Sn₃SeTe₂ (space group P3̄m1, no. 164), Sb dopant on a Se site, 1 out of 4; LDA (remark: doubtful: it includes the strain energy of another functional's geometry); substitutional energy: 0.92 eV
Sn₃HfS₂Se₆ (space group Pm, no. 6), As dopant on a S site (next to 1 Hf and 2 Sn), 1 out of 4; rev-vdW-DF2 (remark: doubtful: it includes the strain energy of another functional's geometry); substitutional energy: 1.76 eV
SnCdPb₂Te₄ (space group P4mm, no. 99), Bi dopant on a Te site (next to 1 Cd, 1 Pb and 4 Sn), 1 out of 16; r²SCAN; substitutional energy: 1.11 eV
NiV₇ (space group Im3̄m, no. 229), Cu dopant on a Ni site, 1 out of 4; GGA-PBEsol; substitutional energy: 0.83 eV